First-principles data

| formula | space group | system | theory | remark | result |
|---|---|---|---|---|---|
| orthorhombic ordered SrMg$_{0.25}$Zn$_{0.75}$Ge | Imm2 | - | r²SCAN | - | density of states within about 0.4 eV of the Fermi level 0.199 states/eV per atom |
| Zr3HfSe2Te6 | P2/m | +1.2% biaxial strain in the (010) plane | v2-sregTM | - | density of states within about 0.4 eV of the Fermi level 0.245 states/eV per atom |
| tetragonal SrMg$_2$Ir$_4$Si$_4$ | I$\bar{4}$2m | [100] axis strained uniaxially by -3% | LDA | - | density of states within about 0.4 eV of the Fermi level 0.385 states/eV per atom |
| hexagonal Nb$_2$RuAl$_3$ | P6$_3$/mmc | - | HSE | - | density of states within about 0.4 eV of the Fermi level 0.494 states/eV per atom |
| LiFeI4 | P2/m | no spin | MS1 | - | density of states within about 0.4 eV of the Fermi level 1.070 states/eV per atom |
| triclinic Sn$_4$SbAs$_2$ | P1 | - | r²SCAN | - | density of states within about 0.4 eV of the Fermi level 0.334 states/eV per atom |
| HfZrVTe6 | Cm | spins ferromagnetic | vdW-DF-cx | - | density of states within about 0.4 eV of the Fermi level 0.536 states/eV per atom; spin polarisation near the Fermi level 55.00 %; largest spin moment on one atom 1.784 μB |
| trigonal Co$_5$Ni$_2$Si$_2$Ge$_2$ | P3m1 | [11$\bar{2}$0] axis strained uniaxially by +1% | GGA-PBEsol | - | density of states within about 0.4 eV of the Fermi level 0.931 states/eV per atom; spin polarisation near the Fermi level -3.71 %; largest spin moment on one atom 0.118 μB; energy relative to the unstrained cell 0.632 meV/atom; uniaxial stress, positive in tension 1.834 GPa |
| orthorhombic RuAuNi$_4$Si$_6$ | Pmm2 | - | WC | - | density of states within about 0.4 eV of the Fermi level 0.301 states/eV per atom |
| trigonal Co$_9$AgSn$_2$ | P$\bar{3}$m1 | - | HSE | - | density of states within about 0.4 eV of the Fermi level 0.366 states/eV per atom; spin polarisation near the Fermi level -34.86 %; largest spin moment on one atom 2.143 μB |
| trigonal CGe$_{13}$Si$_2$ | P3m1 | biaxially strained by +2% in the (0001) plane, cell otherwise fixed | r²SCAN | - | density of states within about 0.4 eV of the Fermi level 0.062 states/eV per atom; energy relative to the unstrained cell 9.860 meV/atom; mean in-plane stress, positive in tension 3.716 GPa |
| orthorhombic Cu$_2$CoS$_3$ | Pmmn | [001] axis strained uniaxially by -0.5% | r²SCAN | - | density of states within about 0.4 eV of the Fermi level 0.580 states/eV per atom |
| rhombohedral Hf$_3$VSe$_8$ | R$\bar{3}$m | - | r2SCAN+D3(BJ) | doubtful | density of states within about 0.4 eV of the Fermi level 0.301 states/eV per atom; largest spin moment on one atom 1.425 μB |
| tetragonal In$_5$GaP$_2$As$_4$ | P4mm | under an applied pressure of 4.5 GPa | HSE12s | - | density of states within about 0.4 eV of the Fermi level 0.374 states/eV per atom |
| trigonal W$_2$MoSiC$_4$ | P3m1 | under biaxial strain of -3% in the (0001) plane | r²SCAN | - | density of states within about 0.4 eV of the Fermi level 0.457 states/eV per atom; energy relative to the unstrained cell 27.72 meV/atom; mean in-plane stress, positive in tension -13.15 GPa |
| orthorhombic RhNiPt$_2$Al$_4$ | Imm2 | [010] axis strained uniaxially by -1.6% | HSEsol | - | density of states within about 0.4 eV of the Fermi level 0.324 states/eV per atom |
| orthorhombic Zr$_3$TaAu$_8$ | Immm | lattice fixed to that of TaNb$_3$Au$_8$ | GGA-PBEsol | - | density of states within about 0.4 eV of the Fermi level 0.400 states/eV per atom |
| Ga5Te6 | C2/m | - | r2SCAN-L | - | density of states within about 0.4 eV of the Fermi level 0.318 states/eV per atom |
| Ir2TeSeF2 | P3m1 | P3m1 order with 25% unlike pairs | LDA | - | density of states within about 0.4 eV of the Fermi level 0.722 states/eV per atom |
| tetragonal Re$_3$Pt$_{12}$Co | P4/mmm | - | r²SCAN | - | density of states within about 0.4 eV of the Fermi level 0.952 states/eV per atom; spin polarisation near the Fermi level -1.47 %; largest spin moment on one atom 2.103 μB |
| monoclinic Ru$_2$CuAl$_6$ | C2/c | [010] axis strained uniaxially by -1.5% | HSE | doubtful: the cells may differ in a second way, such as a distortion that only some of them made, so their differences needn't come from the stated change | density of states within about 0.4 eV of the Fermi level 0.352 states/eV per atom; energy relative to the unstrained cell -2.071 meV/atom; uniaxial stress, positive in tension 2.150 GPa |
| Ir2CoPtSi2 | P3m1 | - | GGA-PBEsol | - | density of states within about 0.4 eV of the Fermi level 0.623 states/eV per atom; spin polarisation near the Fermi level -24.93 %; largest spin moment on one atom 1.050 μB |
| monoclinic PtNi$_7$Si$_8$ | Cm | - | GGA-PBEsol | - | density of states within about 0.4 eV of the Fermi level 0.282 states/eV per atom |
| Zr4S5Se2Te | P3m1 | at 6 GPa | GFN1-xTB (tight binding) | doubtful: it relaxed to a cell whose proportions differ from the given one's by over 8% | density of states within about 0.4 eV of the Fermi level 0.887 states/eV per atom |